formula & symmetry & case & functional & Bader charge of Ge (ground state) [e] & change in the Bader charge of Ge (from the perfect crystal) [e] \\
\hline
diamond-cubic Ge & Fd-3m & Al-P pair (AlGe–PGe), at the measured lattice, charge 0, atom: Ge with 3 Ge at 2.44 to 2.45 Å and 1 Al at 2.45 Å, 2.5 Å from the defect & r2SCAN & -0.48 & -0.48 \\